Within WC, the (110) surface of FeMn [Pm-3m] (5.9 Å film) is found to have a magnetic moment of 2.23 μ_B/atom.

Within GGA-PBE, the (110) surface plane of IrNi$_2$Cu [Pmmm, no. 47] (8.5 Å film) (remark: doubtful) is found to have a magnetic moment of 0.35 μ_B/atom.

The (10-10) surface of NiAs-type CrTe [P63/mmc] (14.0 Å film) was studied in GGA-PBEsol, where its magnetic moment equals 1.78 μ_B/atom.

PdCo2 [P63/mmc] was studied in GGA-PBE, where its magnetic moment equals 1.35 μ_B/atom.

The (111) surface of L12 Ni3Fe [Pm-3m] (6.0 Å film) was studied in GGA-PBE, where its magnetic moment equals 1.22 μ_B/atom.

The (111) surface plane of Cu3Au-type MnPt$_3$ (6.7 Å film) was studied in r²SCAN, where its magnetic moment equals 1.24 μ_B/atom.

Within GGA-PBE, FePtPd [P1] is found to have a magnetic moment of 1.26 μ_B/atom.

The (100) surface plane of ZrCoH$_3$ (zirconium cobalt trihydride) [Cmcm, no. 63] (7.1 Å film) was studied in GGA-PBE, where its magnetic moment equals 0.16 μ_B/atom.

Within GGA-PBEsol, the (11-20) surface plane of L11 CoPt (5.3 Å film) is found to have a magnetic moment of 1.15 μ_B/atom.

The (010) surface of Mn3Pd2Au [Cmmm] (18.1 Å film) was studied in GGA-PBEsol, where its magnetic moment equals 2.14 μ_B/atom.

The (110) surface of Mn2GaAl [Pmmm] (10.9 Å film) was studied in r²SCAN, where its magnetic moment equals 1.52 μ_B/atom.

Within r²SCAN, a (010)-oriented slab of Fe$_2$Co (about 8 Å thick ({110} on the underlying cubic axes), with Mn for the outermost Fe) is found to have a magnetic moment of 2.74 μ_B/atom.

The (111) surface plane of fcc cobalt metal (4.1 Å film) was studied in r²SCAN, where its magnetic moment equals 1.86 μ_B/atom.

Within GGA-PBEsol, the (110) surface plane of Mn$_2$CuAl [Pmmm, no. 47] (4.3 Å film) is found to have a magnetic moment of 1.67 μ_B/atom.

MnSe [Fm-3m] was studied in HSE, where its magnetic moment equals 2.47 μ_B/atom.

The (100) surface plane of CoNiAl$_2$ [I4/mmm, no. 139] (4.1 Å film) was studied in GGA-PBE, where its magnetic moment equals 0.00 μ_B/atom.